{"compound": "Ni-Al compound NiAl", "space_group": "Pm-3m", "system": "F interstitial, ground-state configuration, F adjacent to 2 Al and 2 Ni", "method": "DFT (r2SCAN)", "lowest of the three local vibrational mode energies of F (host atoms fixed) [meV]": 28, "intermediate ħω of the three localized F modes in a rigid host lattice [meV]": 32, "highest of the three localised-mode energies of fluorine (frozen host) [meV]": 68}
{"compound": "Ti-Al compound TiAl", "space_group": "P4/mmm", "system": "F at a vacancy trap on the Ti sublattice, 4-fold Ti-coordinated F, one Al atom transferred from the Al to the Ti sublattice", "method": "DFT (r2SCAN)", "remark": "run without spin, though r2SCAN would give the crystal moments", "lowest of the three local vibrational mode energies of F (host atoms fixed) [meV]": 34, "intermediate ħω of the three localized F modes in a rigid host lattice [meV]": 38, "highest of the three localised-mode energies of fluorine (frozen host) [meV]": 39}
{"compound": "NbAl3", "space_group": "I4/mmm", "system": "F trapped at a vacancy of Al, the lowest of the inequivalent Al sites, F next to 1 Al and 2 Nb", "method": "DFT (r2SCAN)", "lowest of the three local vibrational mode energies of F (host atoms fixed) [meV]": 33, "intermediate ħω of the three localized F modes in a rigid host lattice [meV]": 36, "highest of the three localised-mode energies of fluorine (frozen host) [meV]": 40}
{"compound": "Ru2Al3", "space_group": "I4/mmm", "system": "F trapped at a vacancy of Al, the lowest of the inequivalent Al sites, F next to 4 Al and 1 Ru", "method": "DFT (r2SCAN)", "lowest of the three local vibrational mode energies of F (host atoms fixed) [meV]": 18, "intermediate ħω of the three localized F modes in a rigid host lattice [meV]": 23, "highest of the three localised-mode energies of fluorine (frozen host) [meV]": 37}
{"compound": "tantalum silicide TaSi2", "space_group": "P6222", "system": "interstitial F (F(i)) diffusion, F surrounded by 2 Si and 1 Ta at the rate-determining saddle point for three-dimensional diffusion", "method": "DFT (r2SCAN)", "lower vibrational energy ħω of F perpendicular to the migration path (host atoms fixed) [meV]": 42, "ħω of F (stiffer of two modes perpendicular to the path, fixed host) [meV]": 63}
{"compound": "titanium nitride Ti2N", "space_group": "P42/mnm", "system": "F at a vacancy trap on the N sublattice, F coordinated by 6 Ti", "method": "DFT (r2SCAN)", "lowest of the three local vibrational mode energies of F (host atoms fixed) [meV]": 41, "intermediate ħω of the three localized F modes in a rigid host lattice [meV]": 42, "highest of the three localised-mode energies of fluorine (frozen host) [meV]": 49}
{"compound": "Cu-Al compound CuAl2", "space_group": "I4/mcm", "system": "F at a vacancy trap on the Cu sublattice, F coordinated by 2 Al", "method": "DFT (r2SCAN)", "lowest of the three local vibrational mode energies of F (host atoms fixed) [meV]": 21, "intermediate ħω of the three localized F modes in a rigid host lattice [meV]": 25, "highest of the three localised-mode energies of fluorine (frozen host) [meV]": 69}
{"compound": "titanium aluminum nitride TiAlN2", "space_group": "I41/amd", "system": "F at a vacancy trap on the Al sublattice, F next to 1 Al and 2 Ti and 4 N, one Ti atom moved from its own site to a site of Al", "method": "DFT (r2SCAN)", "lowest of the three local vibrational mode energies of F (host atoms fixed) [meV]": 35, "intermediate ħω of the three localized F modes in a rigid host lattice [meV]": 60, "highest of the three localised-mode energies of fluorine (frozen host) [meV]": 63}
{"compound": "titanium silicide TiSi2", "space_group": "Fddd", "system": "F at a vacancy trap on the Ti sublattice, F adjacent to 1 Si and 1 Ti", "method": "DFT (r2SCAN)", "lowest of the three local vibrational mode energies of F (host atoms fixed) [meV]": 29, "intermediate ħω of the three localized F modes in a rigid host lattice [meV]": 29, "highest of the three localised-mode energies of fluorine (frozen host) [meV]": 51}
{"compound": "zirconium nitride ZrN", "space_group": "Fm-3m", "system": "F at a vacancy trap on the Zr sublattice, F adjacent to 3 Zr and 4 N", "method": "DFT (r2SCAN)", "lowest of the three local vibrational mode energies of F (host atoms fixed) [meV]": 40, "intermediate ħω of the three localized F modes in a rigid host lattice [meV]": 58, "highest of the three localised-mode energies of fluorine (frozen host) [meV]": 58}
{"compound": "Ni2Si", "space_group": "Pnma", "system": "interstitial F, most stable site, F next to 1 Si and 3 Ni", "method": "DFT (r2SCAN)", "lowest of the three local vibrational mode energies of F (host atoms fixed) [meV]": 30, "intermediate ħω of the three localized F modes in a rigid host lattice [meV]": 39, "highest of the three localised-mode energies of fluorine (frozen host) [meV]": 51}
{"compound": "Rh-Al compound RhAl", "space_group": "Pm-3m", "system": "F at a vacancy trap on the Al sublattice, F adjacent to 8 Rh and 6 Al", "method": "DFT (r2SCAN)", "lowest of the three local vibrational mode energies of F (host atoms fixed) [meV]": 17, "intermediate ħω of the three localized F modes in a rigid host lattice [meV]": 17, "highest of the three localised-mode energies of fluorine (frozen host) [meV]": 17}